Computed values

crystal	symmetry	system	functional	remark	result
on Ir(211), the step SiH$_3$OC(CH$_3$)(CHC(CH$_3$)(O))(a) → acac(a) + SiH$_3$(a)	-	acac: acetylacetonate	RPBE//rev-vdW-DF2	the path may rise further; the barrier may be far too high, as the path may not begin at the reactant's lowest pose; it probably has a faster way to split; only an estimate, as no saddle converged; a reactant or product has no intact minimum; further bonds break past the saddle	E$_{TS}$ − E(gas-phase reactant) -0.69 eV
bare Mo(110) surface	-	reaction Mo(C6H6)2 → C12H11Mo* + H* (by C-H scission) at a full inhibitor layer of (dimethylamino)trimethylsilane (bound by SiMe3(NMe2) → SiC5H14N* + ½ H2; 2.0 per nm²), 1.54 nm² cell	rev-vdW-DF2//r2SCAN+rVV10	not checked against measurements; an unconfirmed saddle; the inhibitors move aside, over an unknown barrier	E$_{TS}$ − E$_{IS}$, with the adsorbed state as initial state (IS) 1.16 eV
gas-phase reaction InH2(NEtMe) → InH + HNEtMe	-	-	ωB97M-V//PBE0-D3(BJ)	not checked against measurements	single-step enthalpy barrier at 298 K 204.1 kJ/mol; Δ‡G (one step, 298 K, 1 bar) 203 kJ/mol; Δ‡G (one step, 500 K, 1 bar) 202 kJ/mol; Δ‡G (one step, 700 K, 1 bar) 203 kJ/mol
reaction cyclo[CH$_2$CH$_2$CH$_2$CHCH]* → cyclo[CH$_2$CH$_2$CHCHCH]* + H* on Al-terminated Al$_3$Ti(110)	-	-	RPBE//rev-vdW-DF2	-	E$_{TS}$ − E(gas-phase reactant) 1.47 eV
adsorbed N atom on the bare (100) surface of MgO	-	coverage 0.71 per nm²	RPBE-D3//r2SCAN+rVV10	not checked against measurements	adsorption energy, defined as E(adsorbate/surface) − E(surface) − E(free adsorbate) -1.02 eV; adsorption energy referenced to half a gas-phase N$_2$ molecule 4.03 eV
cubic C	Fd$\bar{3}$m, no. 227	substitutional Pd, charge +2, no free-carrier scattering, 1e20 defects/cm³, 300 K, relaxation-time approximation	r2SCAN + T-matrix and Boltzmann transport	this method missed its lab check on dopants that give free carriers	phonon frequency at 50% cumulative lattice thermal conductivity 12 THz; phonon mean free path at 50% cumulative thermal conductivity 180 nm
an isolated pair of neutral Ga and Ag atoms	-	lowest electronic state found, classical scattering by the repulsive part of the potential, by centre-of-mass energy	scalar-relativistic PBE0	not checked against measurements	momentum-transport cross section for collisions at 100 eV 4.40 Å²; momentum-transport cross section for collisions at 300 eV 2.82 Å²; momentum-transport cross section for collisions at 1000 eV 1.52 Å²; momentum-transport cross section for collisions at 3000 eV 0.813 Å²
Si(100)-p(2×2) (bare surface, buckled dimers)	-	reaction PH3 → PH2* + H*, 1.18 nm² cell	HSE06-D3(BJ)//r2SCAN+rVV10	r2SCAN+rVV10 missed its lab check on barriers; a lower path may exist	E$_{TS}$ − E$_{IS}$, with the adsorbed state as initial state (IS) 0.52 eV; E$_{TS}$ relative to the separated reactants -0.90 eV
intermediate in the aqueous cleavage of the Zn-O bond of Zn(OH)(H2O)2-OZn(OH)(H2O)2 (a cluster model of an oxide of In, Ga, Zn or Sn, such as IGZO or ITO) by HF2⁻ with NH4⁺	-	3 further explicit waters, etchant at 1 mol/L, its parts already together, a path on which the metal first binds the new group; at this point: with the bond whole and a new group other than water on the metal	B3LYP-D4/C-PCM	-	Zn-O bond distance (bond to the leaving group) 1.961 Å; Zn–F bond distance (new bond) 1.977 Å; angle of the new bond relative to the bond to the leaving group 106 deg
SiHBr on Si-terminated tetragonal WSi$_2$(112)	-	-	rev-vdW-DF2	the surface itself rearranges	total net Bader charge summed over the adsorbate atoms 0.03 e; adsorbate-induced work function change, one adsorbate per 1.24 nm² 0.18 eV; highest harmonic vibrational frequency of the adsorbate 2119 cm-1
non-crystalline HfO$_2$ with 6.7 surface OH groups per square nanometer	-	reaction O-H* + GeH4 → O-GeH3* + H2, 1.19 nm² cell	r2SCAN+rVV10	this method missed its lab check on barriers; one patch of a glass that a learned potential made	E$_{TS}$ − E$_{IS}$, with the adsorbed state as initial state (IS) 1.50 eV; E$_{TS}$ relative to the separated reactants 1.09 eV
the gas-phase ion-pair formation e⁻ + AsH2Et → AsH2⁻ + C2H5⁺ + e⁻	-	-	ωB97M-V//ωB97X-D3(BJ)	not checked against measurements	thermodynamic threshold energy at 0 K 9.35 eV
Cu	Fm-3m	O trapped at a vacancy, O next to 4 Cu, including the vacancy's formation, O taken from H2O with release of H2	PBEsol on rescaled r2SCAN geometries	not checked against measurements	E$_{sol}$ (no ZPE) 3.13 eV; E$_{sol}$ incl. r2SCAN ZPE 2.89 eV
clean TiN(100)	-	reaction [C4H9S]* + Ru(dmbd)(CO)3 → [C4H9S]Ru(dmbd)(CO)2* + CO (Ru(dmbd)(CO)3 = tricarbonyl(2,3-dimethylbutadiene)ruthenium) at a full inhibitor layer of butanethiol (bound by BuSH → C4H9S* + ½ H2; 5.6 per nm²), less one molecule per cell,, 1.78 nm² cell	optB88-vdW//r2SCAN+rVV10	not checked against measurements; from a constrained structure, not a true saddle; its electronic state is in doubt; the reference layer relaxed to a lower form	E$_{TS}$ − E$_{IS}$, with the adsorbed state as initial state (IS) 2.78 eV
reaction ReO$_3$H(g) + e⁻ → ReO$_2$H⁻(g) + O(g)	-	-	CCSD(T)//ωB97X-D3(BJ)	not checked against measurements; some of this molecule's thresholds have a large triples correction	thermodynamic threshold energy at 0 K 4.20 eV
Ru substituting for one Mo atom at a depth of 0.6 Å in Si-terminated Mo$_3$Si(110)	-	-	r2SCAN+rVV10 on rescaled rev-vdW-DF2 geometries	the same calculation in rev-vdW-DF2 missed its lab check on pure metals	substitution energy E$_{sub}$ (Ru on the Mo site, elemental solid reference states) 0.17 eV; energy of the impurity at this site relative to the same kind of site 4.1 Å deep (negative means more stable here) -0.30 eV